Computed values

SrSi2 (R-3m, rhombohedral) | DFT (PBEsol) | density of states within about 0.2 eV of the Fermi level: 0.193 states/eV per atom
BeMg3Hg3S7 (R3m, rhombohedral), under biaxial strain of +1.5% in the (0001) plane | DFT (LDA) | hole mass (harmonic mean over directions): 0.295 m_e | energy relative to the unstrained cell: 2.730 meV/atom | mean in-plane stress, positive in tension: 1.368 GPa
WSeTe, two-dimensional structure | optB88-vdW | calculated smallest direct gap: 1.273 eV
InGaAl4N6 (Cm, monoclinic) | rSCAN (remark: doubtful: it includes the strain energy of another functional's geometry) | energy of formation: -1.16 eV per atom
Cs3AuTe (P6_3/mmc, hexagonal) | DFT (PBEsol) | calculated smallest direct gap: 2.013 eV
PtS2 (P-3m1, trigonal), uniaxial strain ∥ [1-100]: -1.6% | DFT (LDA) | energy relative to the unstrained cell: 2.378 meV/atom | uniaxial stress, positive in tension: -2.759 GPa
hexagonal CdTe | DFT (PBE) | hole mass (harmonic mean over directions): 0.166 m_e [lab value: CdTe (zincblende, F-43m): hole mass 0.63 m_e (300 K)]
BiNbSe4, two-dimensional structure, in-plane uniaxial ε = +1.5%, ⊥ shortest lattice translation, other dimensions kept constant | DFT (LDA) | energy relative to the unstrained cell: 1.525 meV/atom | uniaxial stress, positive in tension: 0.982 N/m